Calculated properties

Calculations on gaseous AlH2(OSiH3) (name: dihydrido(siloxo)aluminium) with B2GP-PLYP-D3(BJ)//ωB97X-D3(BJ) (remark: not checked against measurements) yield a vertical ionization energy of 10.71 eV, an adiabatic ionization energy of 10.29 eV, an adiabatic electron affinity of 0.26 eV and an anion vertical detachment energy of 1.16 eV.
Calculations on gaseous GaHF (name: fluorohydridogallium) with CCSD(T)//ωB97X-D3(BJ) (remark: not checked against measurements) yield a vertical ionization energy of 9.00 eV, an adiabatic ionization energy of 7.93 eV, a vertical electron affinity of 1.38 eV, an adiabatic electron affinity of 1.73 eV and an anion vertical detachment energy of 2.03 eV.
Calculations on gaseous TiCl3(OCH2CF3) (name: trichloro(2,2,2-trifluoroethoxo)titanium) with PBE0-D3(BJ)//ωB97X-D3(BJ) (remark: not checked against measurements) yield a vertical ionization energy of 11.09 eV, an adiabatic ionization energy (the cation is rearranged) of 10.57 eV, a vertical electron affinity of 1.79 eV, an adiabatic electron affinity of 2.58 eV and an anion vertical detachment energy of 3.19 eV.
With r²SCAN-D4//ωB97X-D3(BJ), we obtain for gaseous AuF2 (name: gold difluoride) (remark: not checked against measurements; not a one-electron transition, so may not be a spectrum's first strong band) a vertical ionization energy of 12.00 eV.
Calculations on gaseous MnMe(CO) (name: carbonyl(methyl)manganese) with B2GP-PLYP-D3(BJ)//ωB97X-D3(BJ) (remark: not checked against measurements; spin-contaminated; a structure keeps a stray imaginary mode) yield a vertical ionization energy of 6.74 eV, an adiabatic ionization energy of 6.17 eV, a vertical electron affinity of 0.54 eV and an adiabatic electron affinity of 0.58 eV.
Calculations on gaseous AsOBr3 (name: tribromooxoarsenic) with B2GP-PLYP-D3(BJ)//ωB97X-D3(BJ) (remark: not checked against measurements) yield a vertical ionization energy of 10.94 eV, an adiabatic ionization energy of 10.26 eV, a vertical electron affinity of 1.97 eV, an adiabatic electron affinity of 3.14 eV and an anion vertical detachment energy of 3.88 eV.
Calculations on gaseous AlMe2(nPr) (name: dimethyl(propyl)aluminium) with r²SCAN-D4//ωB97X-D3(BJ) (remark: this method's mean absolute error is over its lab check's limit) yield a vertical ionization energy of 8.74 eV.
With CCSD(T)//ωB97X-D3(BJ), we obtain for gaseous SnMeI3 (name: triiodo(methyl)tin) (remark: not checked against measurements) a vertical ionization energy of 9.38 eV, an adiabatic ionization energy of 8.98 eV and an adiabatic electron affinity of 2.14 eV.
Calculations on gaseous TiF3(NH3) (name: amminetrifluorotitanium) with B2GP-PLYP-D3(BJ)//ωB97X-D3(BJ) (remark: not checked against measurements) yield a vertical ionization energy of 7.80 eV, an adiabatic ionization energy of 7.16 eV and a vertical electron affinity of 0.10 eV.
With B2GP-PLYP-D3(BJ)//ωB97X-D3(BJ), we obtain for gaseous PH(tBu) (name: (tert-butyl)hydridophosphorus) (remark: not checked against measurements) a vertical ionization energy of 8.52 eV, an adiabatic ionization energy (the cation is rearranged) of 6.65 eV, a vertical electron affinity of 0.91 eV, an adiabatic electron affinity of 0.99 eV and an anion vertical detachment energy of 1.01 eV.
Calculations on gaseous PtO2 (name: platinum dioxide) with B2GP-PLYP-D3(BJ)//ωB97X-D3(BJ) (remark: not checked against measurements; the double hybrid and the other functionals disagree) yield a vertical ionization energy of 13.06 eV and an anion vertical detachment energy of 3.91 eV.
Calculations on gaseous IrMe(CO)4 (name: tetracarbonyl(methyl)iridium) with PBE0-D3(BJ)//ωB97X-D3(BJ) (remark: not checked against measurements) yield a vertical ionization energy of 8.90 eV, an adiabatic ionization energy of 8.00 eV, an adiabatic electron affinity of 0.65 eV and an anion vertical detachment energy of 1.88 eV.